Within r2SCAN, monoclinic La<sub>3</sub>Ir<sub>2</sub>Ga<sub>3</sub> (space group C2/m, No. 12) is found to have a density of states at the Fermi energy of 0.41 per eV per atom. Within r2SCAN, tetragonal Pd<sub>4</sub>Pt<sub>4</sub>Te (space group I4/mmm, No. 139) is found to have a density of states at the Fermi energy of 0.87 per eV per atom.